We ran HSE06 on r2SCAN geometries on 3C-SiC (F-43m) with O on 3.12% of the Si sites (1.5×10²¹ cm⁻³) (periodic array of neutral dopants, at the undoped r2SCAN lattice, site symmetry mm2, no spin-orbit coupling) (remark: not checked against measurements) and found that its O share of the CB edge is 1.3 % and its Ec(minority spin) − Ec(majority spin) is -0.016 eV.
When the F-43m phase of BP with O-for-P substitution at 6.25% of the P positions (doping level 2.7×10²¹ cm⁻³) (non-SOC calculation, ordered array of charge-neutral dopants, undoped r2SCAN cell parameters, dopant point group 3m) is calculated with HSE06 on r2SCAN geometries (remark: not checked against measurements), the O share of the CB edge is 3.7 % and the Ec(minority spin) − Ec(majority spin) is -0.387 eV.